At the r2SCAN level, the (110) face of TaPt2 (Immm) shows a work function of 4.96 eV. According to r2SCAN, the (112) face of Ac3Cu4Si4 (Immm) has a work function of 3.27 eV. At the r2SCAN level, the (102) face of Ni3Al2Si3 (Pmmn) (no spin) shows a work function of 4.82 eV. At the r2SCAN level, the (100) face of CuSi2P3 (Imm2) shows a work function of 5.13 eV. According to r2SCAN, the (101) face of CrTiN2 (I41/amd) has a work function of 3.44 eV. At the r2SCAN level, the (212) face of HfGaAl2 (P4/mmm) shows a work function of 4.19 eV. According to r2SCAN, the (112) surface of Ni4Zn2AlGe (Pmmm) (no spin) has a work function of 4.84 eV. At the r2SCAN level, the (0001) surface of SrZr2ON2 (P-3m1) shows a work function of 3.22 eV. According to r2SCAN, the (111) face of Hf2GeAs3 (P-4m2) has a work function of 4.50 eV. At the r2SCAN level, the (10-17) face of Ti3Mo4 (R-3m) shows a work function of 4.61 eV. According to PBEsol, the (001) face of RuSi (Pnma) has a work function of 4.50 eV. According to r2SCAN, the (201) face of TaW2Pd (P42/mmc) has a work function of 4.42 eV.